Q: What does PBEsol give for ZrHfCaBaO₆ [I4̄, no. 82] ((100) plane strained biaxially by +1%, remaining dimensions unchanged)?
A: The direction-averaged hole mass mh (harmonic mean) is 1.285 m0, the strain energy per atom is 3.107 meV atom⁻¹ and the average in-plane stress (σxx + σyy)/2 (tensile > 0) is 3.910 GPa.

Q: What does PBE give for AlScAs₂ [P4/mmm, no. 123] (remark: doubtful)?
A: The average DOS within approximately ±0.2 eV of the Fermi level is 0.221 states/eV per atom.

Task: estimate the PBE result for HgSn₂SeTe₂ [P3m1, no. 156] (remark: without LO-TO splitting).
Answer: ω_max(Γ) 123 cm^-1

Task: estimate the PBE result for AlGaAs₂ [Pmn2₁, no. 31] (lattice parameters set to GaAlP₂ values).
Answer: mean NN distance 2.383 angstrom and average distance from the As site to its 4 nearest neighbors 2.385 angstrom

Task: estimate the AM05 result for MoTi [Cmmm, no. 65] (under biaxial strain of -1% in the (001) plane).
Answer: cell volume per atom 15.4 Å3/atom

Q: What does PBEsol give for LiAuSe [P4/mmm, no. 123]?
A: The elastic stiffness c44 is 0.97 GPa.

Task: estimate the HSE06 result for GaKCs₂F₆ [Fm3̄m, no. 225].
Answer: calculated smallest direct gap 8.168 eV

Task: estimate the PBEsol result for gamma-Ca2SiO4 [Pnma] (-4.5% biaxial strain in the (001) plane).
Answer: electron effective mass 0.56 m0

Q: What does LDA (VWN) give for IrCu3 [Cmmm] (at 4 GPa)?
A: The calculated Eg is 0.00 eV.

Task: estimate the PBE result for Sc₈P₃I₃ [C2/m, no. 12] (-1% strain applied along the [001] axis).
Answer: unit cell dimension a 25.68 angstrom, lattice parameter b 3.756 angstrom, c 7.002 angstrom, mass density 4.175 g/cm3, mean NN distance 2.696 angstrom and shortest Sc nearest-neighbour distance 2.586 angstrom

Task: estimate the r2SCAN result for InGaSb₂ [F4̄3m, no. 216] (remark: doubtful: it includes the strain energy of another functional's geometry).
Answer: total energy with respect to the P4̄m2-ordered phase 6.658 meV atom⁻¹

Q: What does PBEsol give for Cu₂AgCo [P2, no. 3]?
A: The average distance from the Co site to its 12 nearest neighbors is 2.603 angstrom.

Q: What does SevenNet-0 (machine-learned potential) give for Ni₂RuSi₆ [P3̄m1, no. 164]?
A: The G_Hill is 12.26 GPa, the Hill-averaged Young's modulus is 35.81 GPa, the elastic stiffness c11 is 163.5 GPa, the elastic stiffness c12 is 141.1 GPa, the elastic stiffness c13 is 142.8 GPa and the elastic stiffness c33 is 202.4 GPa.

Task: estimate the PET-OMat-S (machine-learned potential) result for MoW₃Si₈ [P2/m, no. 10] (remark: without LO-TO splitting).
Answer: ω_max(Γ) 429 cm^-1

Q: What does HSE06 give for MgCdZn2Te4 [Pm]?
A: The calculated Eg is 2.00 eV.

Task: estimate the MACE-MPA-0 (machine-learned potential) result for NaMoCs₂F₆ [Fm3̄m, no. 225].
Answer: cell volume per atom 18.7 Å3/atom

Q: What does MACE-MPA-0 (machine-learned potential) give for TaYO₄ [P2₁, no. 4]?
A: The incompressibility is 157 GPa.

Q: What does PBE+D3(BJ) give for SnCuO₂ [P4mm, no. 99] (-2% strain applied along the [100] axis)?
A: The average DOS within approximately ±0.2 eV of the Fermi level is 0.417 states/eV per atom, the average electron speed at the Fermi level is 3.481 10⁵ m/s and the σ (uniaxial, tension positive) is -2.663 GPa.

Q: What does PBEsol give for γ-TiH [P4₂/mmc, no. 131] (under biaxial strain of +2.4% in the (001) plane)?
A: The cell volume per atom is 9.9 Å3/atom.

Task: estimate the r2SCAN result for PbSnSr₂O₆ [P4mm, no. 99] (remark: doubtful: it includes the strain energy of another functional's geometry).
Answer: relative energy vs. the Pmm2 polymorph 0.57 meV atom⁻¹

Q: What does PBEsol give for an isolated sheet of TiWS₃Se?
A: The mean NN distance is 2.419 angstrom, the vertical distance between the top and bottom atoms is 3.231 angstrom, the unit cell dimension a is 3.227 angstrom, the lattice parameter b is 5.673 angstrom and the average distance from the Ti site to its 6 nearest neighbors is 2.442 angstrom.

Q: What does SevenNet-l3i5 (machine-learned potential) give for ScGaN₂ [Pmc2₁, no. 26]?
A: The E_form is -1.05 eV/atom.

Task: estimate the PBEsol result for Ge₃Si [P3m1, no. 156] (+3.6% strain applied along the [112̄0] axis).
Answer: cell volume per atom 22.6 Å3/atom

Task: estimate the PW91 result for SiO₂ [P6₂22, no. 180] (under biaxial strain of +1.5% in the (101̄0) plane).
Answer: calculated Eg 5.63 eV
As measured, unstrained SiO2 (phase not stated) has a band gap of 9.0 eV (300 K).

Q: What does GW (G0W0@PBE) give for SnSi₃ [R3m, no. 160] (-1.5% strain applied along the [0001] axis)?
A: The calculated Eg is 0.61 eV.

Task: estimate the PBE+D3 result for zinc blende ZnS.
Answer: calculated Eg 2.17 eV
Measurements on it find a band gap of 3.6 eV (β, 0 K).

Task: estimate the HSE06@PBE result for W₄Se₃Te₅ [P3m1, no. 156].
Answer: calculated smallest direct gap 1.442 eV

Q: What does LDA give for an isolated sheet of VSn₂Se₆ (in-plane εxx = εyy = +0.75%)?
A: The average DOS within approximately ±0.2 eV of the Fermi level is 0.513 states/eV per atom, the spin polarization near the Fermi level is 53.26 % and the maximum site-projected spin moment is 0.892 μB.

Task: estimate the SCAN result for Ti₃N₂O₃ [Cmc2₁, no. 36] (under biaxial strain of +2.4% in the (001) plane).
Answer: direction-averaged hole mass mh (harmonic mean) 1.666 m0

Task: estimate the PBEsol result for Cr₃Nb₂Zr₃N₈ [Pm, no. 6] (lattice parameters set to Ti₃Nb₂Cr₃N₈ values).
Answer: magnetization M 0.35 μB per atom

Task: estimate the PBEsol result for PtCs₂I₆ [Fm3̄m, no. 225] ((111) plane strained biaxially by +2.4%, remaining dimensions unchanged).
Answer: strain energy per atom 3.295 meV atom⁻¹ and average in-plane stress (σxx + σyy)/2 (tensile > 0) 0.516 GPa

Task: estimate the PET-OMat-S (machine-learned potential) result for SnAgCu₂ [Fm3̄m, no. 225] (remark: without LO-TO splitting).
Answer: ω_max(Γ) 156 cm^-1